At the r2SCAN meta-GGA level, gadolinium-doped Hf0.5Zr0.5O2 in the polar Pca2_1 phase, Gd on 12.5% of cation sites with compensating V_O on 3.12% of O sites (Hf14Zr14Gd4O62 SQS (one configuration), (001) film strained biaxially by 0%, collective polarization reversal, anions crossing the cation planes, Pbcm-mediated) (remark: not checked against measurements) shows a ferroelectric switching energy barrier of 173.4 meV per formula unit, an energy of the switched state relative to the initial state, with the dopant sites unchanged of 27.2 meV per formula unit and a spontaneous polarisation along c, taken as half the switched charge of 70.0 μC/cm². At the r2SCAN meta-GGA level, the noncentrosymmetric orthorhombic Pca2₁ polymorph of ZrO2 ((101) thin film, -3% epitaxial strain, lowest unconstrained path found for ferroelectric switching of 32 f.u.) (remark: not checked against measurements) shows a ferroelectric switching energy barrier of 18.5 meV per formula unit.